Computed values

1. anatase-type TiO₂ containing 1 interstitial H and 1 Ti-site La for every 8 formula units, stress-free, lowest-energy arrangement identified: HSE06 on r²SCAN+rVV10 geometries (remark: the same calculation in r2SCAN+rVV10 missed its lab check; the rutile cell is partly reconstructed; these methods wrongly put other TiO2 phases below rutile) energy relative to the rutile phase -57.1 meV per formula unit
2. Ti-site co-substituted α-PbO₂-type TiO₂ (4 Mg + 8 Ta, 12-f.u. cell), stress-free, lowest-energy arrangement identified: DFT-PBEsol (remark: the same calculation in r2SCAN+rVV10 missed its lab check; these methods wrongly put other TiO2 phases below rutile; the α-PbO2-type cell's phonons weren't tested) energy relative to the rutile phase 31.4 meV per formula unit
3. 12-formula-unit anatase TiO₂ cell containing 2 Y_Ti and 1 oxygen vacancy (V_O), stress-free, lowest-energy arrangement identified: DFT (LDA) (remark: the same calculation in r2SCAN+rVV10 missed its lab check; the rutile cell can't hold a distortion that may lower it; these methods wrongly put other TiO2 phases below rutile) energy relative to the rutile phase -38.6 meV per formula unit
4. 12-formula-unit anatase TiO₂ cell containing 2 Lu_Ti and 1 oxygen vacancy (V_O), stress-free, lowest-energy arrangement identified: DFT (LDA) (remark: the same calculation in r2SCAN+rVV10 missed its lab check; the rutile cell can't hold a distortion that may lower it; these methods wrongly put other TiO2 phases below rutile) energy relative to the rutile phase -40.7 meV per formula unit
5. anatase TiO₂ supercell of 8 formula units with 1 Zn substituting for Ti and 2 F for O, stress-free, lowest-energy arrangement identified: DFT (LDA) (remark: the same calculation in r2SCAN+rVV10 missed its lab check; these methods wrongly put other TiO2 phases below rutile) energy relative to the rutile phase 35.4 meV per formula unit
6. brookite TiO2 with 1 Te for Ti in 8 formula units, stress-free: DFT (LDA) (remark: the same calculation in r2SCAN+rVV10 missed its lab check; these methods wrongly put other TiO2 phases below rutile; the brookite cell's phonons weren't tested) energy relative to the rutile phase -22.5 meV per formula unit
7. α-PbO₂-structured TiO₂ with 3 Si replacing Ti for every 8 formula units, single SQS, relaxed to zero stress: HSE06 on r²SCAN+rVV10 geometries (remark: the same calculation in r2SCAN+rVV10 missed its lab check; these methods wrongly put other TiO2 phases below rutile; the α-PbO2-type cell's phonons weren't tested) energy relative to the rutile phase 59.3 meV per formula unit
8. 12-formula-unit anatase TiO₂ cell containing 2 Sc_Ti and 1 oxygen vacancy (V_O), stress-free, lowest-energy arrangement identified: DFT (LDA) (remark: the same calculation in r2SCAN+rVV10 missed its lab check; the rutile cell can't hold a distortion that may lower it; these methods wrongly put other TiO2 phases below rutile) energy relative to the rutile phase -43.9 meV per formula unit
9. α-PbO2-type TiO2 with 4 Al for Ti and 2 O vacancies in 12 formula units, single SQS, relaxed to zero stress: DFT (LDA) (remark: the same calculation in r2SCAN+rVV10 missed its lab check; the α-PbO2-type cell is partly reconstructed; these methods wrongly put other TiO2 phases below rutile; the α-PbO2-type cell's phonons weren't tested) energy relative to the rutile phase -14.9 meV per formula unit
10. Ga-doped brookite TiO₂ (2 Ga on Ti sites and 1 oxygen vacancy per 16 f.u.), stress-free, lowest-energy arrangement identified: DFT-PBEsol (remark: the same calculation in r2SCAN+rVV10 missed its lab check; these methods wrongly put other TiO2 phases below rutile; the brookite cell's phonons weren't tested) energy relative to the rutile phase -28.1 meV per formula unit
11. anatase TiO2 with 1 Pb for Ti and 2 interstitial H in 8 formula units, lowest arrangement found, stress-free: DFT (LDA) (remark: the same calculation in r2SCAN+rVV10 missed its lab check; these methods wrongly put other TiO2 phases below rutile) energy relative to the rutile phase -97.4 meV per formula unit
12. α-PbO2-type GeO2, vanishing stress tensor: HSE06 on r²SCAN+rVV10 geometries (remark: the same calculation in r2SCAN+rVV10 missed its lab check; the α-PbO2-type cell's phonons weren't tested) energy relative to the rutile phase 115.0 meV per formula unit
13. α-PbO2-type TiO2 with 2 Sr for Ti and 2 O vacancies in 8 formula units, stress-free, lowest-energy arrangement identified: r²SCAN+rVV10 (remark: this method missed its lab check; the rutile cell is probably only metastable; the rutile cell is partly reconstructed; functionals give different forms of the rutile cell; the α-PbO2-type cell is probably only metastable; the α-PbO2-type cell is partly reconstructed; these methods wrongly put other TiO2 phases below rutile; the α-PbO2-type cell's phonons weren't tested) energy relative to the rutile phase 55.5 meV per formula unit
14. anatase TiO2 with 1 Ca for Ti and 2 interstitial H in 8 formula units, lowest arrangement found, stress-free: r²SCAN+rVV10 (remark: this method missed its lab check; these methods wrongly put other TiO2 phases below rutile) energy relative to the rutile phase -1.4 meV per formula unit
15. α-PbO₂ phase of TiO₂ with 1 Gd substituting for Ti and 1 F for O per 8-formula-unit cell, stress-free, lowest-energy arrangement identified: DFT (LDA) (remark: the same calculation in r2SCAN+rVV10 missed its lab check; the α-PbO2-type cell is partly reconstructed; these methods wrongly put other TiO2 phases below rutile; the α-PbO2-type cell's phonons weren't tested) energy relative to the rutile phase -62.3 meV per formula unit
16. α-PbO2-type TiO2 with 2 Dy for Ti and 1 O vacancy in 12 formula units, lowest arrangement found, stress-free: DFT-PBEsol (remark: the same calculation in r2SCAN+rVV10 missed its lab check; the rutile cell is partly reconstructed; the rutile cell can't hold a distortion that may lower it; the α-PbO2-type cell is partly reconstructed; these methods wrongly put other TiO2 phases below rutile; the α-PbO2-type cell's phonons weren't tested) energy relative to the rutile phase -75.2 meV per formula unit
17. anatase TiO2 with 1 In for Ti and 1 interstitial H in 8 formula units, lowest arrangement found, stress-free: DFT (LDA) (remark: the same calculation in r2SCAN+rVV10 missed its lab check; these methods wrongly put other TiO2 phases below rutile) energy relative to the rutile phase 17.3 meV per formula unit
18. Si-doped brookite TiO₂ (1 Si on Ti sites per 16 f.u.), vanishing stress tensor: r²SCAN+rVV10 (remark: this method missed its lab check; these methods wrongly put other TiO2 phases below rutile; the brookite cell's phonons weren't tested) energy relative to the rutile phase -10.1 meV per formula unit
19. La-doped brookite TiO₂ (2 La on Ti sites and 1 oxygen vacancy per 8 f.u.), stress-free, lowest-energy arrangement identified: r²SCAN+rVV10 (remark: this method missed its lab check; the rutile cell is probably only metastable; the rutile cell is partly reconstructed; the brookite cell is probably only metastable; the brookite cell is partly reconstructed; these methods wrongly put other TiO2 phases below rutile; the brookite cell's phonons weren't tested) energy relative to the rutile phase -152.0 meV per formula unit
20. α-PbO₂-structured TiO₂ with 3 Te replacing Ti for every 8 formula units, single SQS, relaxed to zero stress: HSE06 on r²SCAN+rVV10 geometries (remark: the same calculation in r2SCAN+rVV10 missed its lab check; the α-PbO2-type cell is partly reconstructed; these methods wrongly put other TiO2 phases below rutile; the α-PbO2-type cell's phonons weren't tested) energy relative to the rutile phase -47.7 meV per formula unit
21. anatase TiO2 with 2 Mg for Ti and 2 O vacancies in 8 formula units, lowest arrangement found, stress-free: DFT-PBEsol (remark: the same calculation in r2SCAN+rVV10 missed its lab check; the rutile cell is probably only metastable; the anatase cell is probably only metastable; the anatase cell is partly reconstructed; these methods wrongly put other TiO2 phases below rutile) energy relative to the rutile phase -222.1 meV per formula unit
22. anatase polymorph of TiO₂ with 1 N and 1 F incorporated substitutionally at O sites for every 8 formula units, stress-free, lowest-energy arrangement identified: HSE06 on r²SCAN+rVV10 geometries (remark: the same calculation in r2SCAN+rVV10 missed its lab check; these methods wrongly put other TiO2 phases below rutile) energy relative to the rutile phase -80.1 meV per formula unit
23. α-PbO₂ phase of TiO₂ with 1 Y substituting for Ti and 1 Cl for O per 8-formula-unit cell, stress-free, lowest-energy arrangement identified: DFT-PBEsol (remark: the same calculation in r2SCAN+rVV10 missed its lab check; the α-PbO2-type cell is partly reconstructed; functionals give different forms of the α-PbO2-type cell; these methods wrongly put other TiO2 phases below rutile; the α-PbO2-type cell's phonons weren't tested) energy relative to the rutile phase 21.6 meV per formula unit
24. TiO₂ (anatase) with mixed substitutional and interstitial Ga doping (3 in place of Ti and 1 interstitial per 16 f.u.), stress-free, lowest-energy arrangement identified: HSE06 on r²SCAN+rVV10 geometries (remark: the same calculation in r2SCAN+rVV10 missed its lab check; the rutile cell can't hold a distortion that may lower it; these methods wrongly put other TiO2 phases below rutile) energy relative to the rutile phase -30.0 meV per formula unit
25. 16-formula-unit anatase TiO₂ cell containing 1 Be_Ti and 1 oxygen vacancy (V_O), stress-free, lowest-energy arrangement identified: HSE06 on r²SCAN+rVV10 geometries (remark: the same calculation in r2SCAN+rVV10 missed its lab check; the rutile cell is partly reconstructed; the rutile cell can't hold a distortion that may lower it; these methods wrongly put other TiO2 phases below rutile) energy relative to the rutile phase -51.9 meV per formula unit
26. defective TiO₂ (structure type α-PbO₂) with 1 O missing and 2 Ti substituted by Al in 16 f.u., stress-free, lowest-energy arrangement identified: DFT (LDA) (remark: the same calculation in r2SCAN+rVV10 missed its lab check; these methods wrongly put other TiO2 phases below rutile; the α-PbO2-type cell's phonons weren't tested) energy relative to the rutile phase 21.7 meV per formula unit
27. anatase TiO2 with 5 Zr for Ti in 8 formula units, one quasi-random cell, stress-free: DFT (LDA) (remark: the same calculation in r2SCAN+rVV10 missed its lab check; these methods wrongly put other TiO2 phases below rutile) energy relative to the rutile phase -41.9 meV per formula unit
28. Er-doped brookite TiO₂ (2 Er on Ti sites and 1 oxygen vacancy per 16 f.u.), stress-free, lowest-energy arrangement identified: HSE06 on r²SCAN+rVV10 geometries (remark: the same calculation in r2SCAN+rVV10 missed its lab check; the rutile cell can't hold a distortion that may lower it; these methods wrongly put other TiO2 phases below rutile; the brookite cell's phonons weren't tested) energy relative to the rutile phase -51.2 meV per formula unit
29. anatase TiO2 with 2 Al for Ti and 2 Cl for O in 8 formula units, lowest arrangement found, stress-free: DFT (LDA) (remark: the same calculation in r2SCAN+rVV10 missed its lab check; these methods wrongly put other TiO2 phases below rutile) energy relative to the rutile phase 22.1 meV per formula unit
30. defective TiO₂ (structure type α-PbO₂) with 1 O missing and 2 Ti substituted by Y in 8 f.u., stress-free, lowest-energy arrangement identified: r²SCAN+rVV10 (remark: this method missed its lab check; the α-PbO2-type cell is probably only metastable; the α-PbO2-type cell is partly reconstructed; these methods wrongly put other TiO2 phases below rutile; the α-PbO2-type cell's phonons weren't tested) energy relative to the rutile phase -116.4 meV per formula unit
31. anatase-type TiO₂ containing 2 interstitial H and 1 Ti-site Be for every 8 formula units, stress-free, lowest-energy arrangement identified: DFT-PBEsol (remark: the same calculation in r2SCAN+rVV10 missed its lab check; the rutile cell is partly reconstructed; these methods wrongly put other TiO2 phases below rutile) energy relative to the rutile phase 16.0 meV per formula unit
32. α-PbO2-type TiO2 with 1 Mg for Ti and 2 F for O in 8 formula units, lowest arrangement found, stress-free: r²SCAN+rVV10 (remark: this method missed its lab check; these methods wrongly put other TiO2 phases below rutile; the α-PbO2-type cell's phonons weren't tested) energy relative to the rutile phase -3.9 meV per formula unit